Computed values

ordered Mg<sub>2</sub>TiSi<sub>0.5</sub>Ge<sub>0.5</sub>O<sub>6</sub> (space group R3) by r2SCAN meta-GGA => CBM effective mass 1.71 m₀
Ag (space group Fm-3m) by WC => DOS near E<sub>F</sub> (about ±0.4 eV) 0.310 states/eV per atom
Mn<sub>6</sub>FeCu (space group Pm-3), neutral Cu-site vacancy (VCu), 32-atom cell by r2SCAN meta-GGA (remark: doubtful) => DOS near E<sub>F</sub> (about ±0.4 eV) 1.397 states/eV per atom
gamma-silicon nitride (space group Fd-3m) by LAK => calculated maximum gap around the Fermi energy 4.337 eV, calculated electronic gap between occupied and empty levels 4.337 eV [expt.: band gap 5.05 eV (γ, spinel)]
LiSi<sub>2</sub>N<sub>3</sub> (space group Cmc2<sub>1</sub>), (110)-oriented surface, 9.1 Å film by PBE+D3 => conduction band minimum below the vacuum level 1.8 eV
cadmium oxide (space group Fm-3m) by GGA-PBEsol => unit-cell parameter a 4.690 Å, crystal density 8.267 g/cm³, mean nearest-neighbour distance 2.345 Å, mean bond length at the O site for 6-fold coordination 2.345 Å [expt.: a = 4.68 Å (cubic), density 8.2 g/cm³ (rock-salt)]
Au2S3 (space group Fdd2) by GGA-PBE => ΔE<sub>f</sub> 0.1 eV atom⁻¹
ZrO2 (space group P42/nmc), (101) surface, 8.8 Å film by DFT-LDA => conduction band minimum below the vacuum level 3.4 eV [expt.: ZrO2 (phase not stated): electron affinity 2.07 eV]
Sn<sub>5</sub>SiGe<sub>6</sub> (space group P3m1) by MACE-MPA-0 (machine-learned potential) => bulk modulus K 52 GPa
PtSeTe (space group P3m1), (11-20) surface, 5.9 Å film by optB88-vdW => surface energy per unit area 0.9 J m-2
NbMoSe<sub>2</sub>S<sub>2</sub> (space group P-6m2) by GGA-PBE => DOS near E<sub>F</sub> (about ±0.4 eV) 0.393 states/eV per atom
wurtzite H<sub>4</sub>NF, C dopant on a N site (CN), 1 in 6 by DFT-LDA (remark: doubtful) => largest local magnetic moment (spin contribution) 0.153 μB